1. amorphous InGaZnO4 (cooled at 3 K/ps), Zn atom (bonded to 4 O at 1.85 to 2.08 Å), defect-free, quenched sample 5: r²SCAN (remark: such values missed their lab check; a learned potential made the glass) zinc-67 quadrupolar coupling C_Q -27.3 MHz, ηQ 0.70